Computed values

| Crystal | Symmetry | Method | Remark | Alloy formation enthalpy from the P3m1 parent compounds K4SeSO6 and Rb4SeSO6 [meV/atom] |
|---|---|---|---|---|
| KRb3SeSO6 | P3m1 | PBE0-1/3 | doubtful: it includes the strain energy of another functional's geometry | -11.96 |